Calculated properties

SOGGA run on Au2AgAl(110) slab (space group P4/mmm, No. 123), 4.4 Å film finished: calculated bandgap = 0.00 eV
BEEF-vdW run on Pt5Al(100) slab (space group C2/m, No. 12), 11.5 Å film finished: calculated bandgap = 0.00 eV
optB88-vdW run on D024 TiPt3(0001) slab (space group P63/mmc, No. 194), 6.7 Å film finished: calculated bandgap = 0.00 eV
rMS-RPBEl run on ZrSHBr (space group R3m) finished: calculated bandgap = 2.24 eV